First-principles data

Within r2SCAN, Zr₂MoAl₃ (space group R3̄m) is found to have a shear modulus of 85.6 GPa, a Young's modulus of 213 GPa, a Poisson ratio of 0.24, a density of 5.56 g/cm³, a hydrostatic bulk modulus of 138 GPa and a universal anisotropy index of 0.13. Within r²SCAN+rVV10, C7H12O10SZn (space group Cc) is found to have a shear modulus of 7.5 GPa, a Young's modulus of 20.8 GPa, a Poisson ratio of 0.38, a density of 2.02 g/cm³, a hydrostatic bulk modulus of 29.0 GPa and a universal anisotropy index of 0.99. Within r2SCAN, ScMg₁₆Al₁₂ (space group I4̄3m) is found to have a shear modulus of 24.0 GPa, a Young's modulus of 63.0 GPa, a Poisson ratio of 0.31, a density of 2.22 g/cm³, a hydrostatic bulk modulus of 56.5 GPa and a universal anisotropy index of 0.53. Within r²SCAN+U, MnSO₃ (space group P2₁/c) is found to have a shear modulus of 20.6 GPa, a Young's modulus of 52.8 GPa, a Poisson ratio of 0.28, a density of 3.31 g/cm³, a hydrostatic bulk modulus of 36.2 GPa and a universal anisotropy index of 0.51. Experimentally, MnSO3 (phase not stated) has a density of 4 g/cm³ (298 K).